Simulation summary

compound & space group & method & result \\
\hline
TaWMo2C4 & P2/m & PET-OMat-S (machine-learned potential) & VRH shear modulus G 156.7 GPa; VRH Young's modulus 404.9 GPa; VRH Poisson's ratio 0.292; longitudinal acoustic velocity (polycrystalline average) 6.724 km/s; S-wave velocity of the polycrystalline material 3.646 km/s; Debye temperature Θ_D from the average sound velocity 550.6 K \\
InGaB2N4 & I-42m & PET-OMAD-S (machine-learned potential) & VRH shear modulus G 132.7 GPa; VRH Young's modulus 334.2 GPa; C11 346.4 GPa; C12 167.5 GPa; C13 157.2 GPa; C33 436.8 GPa \\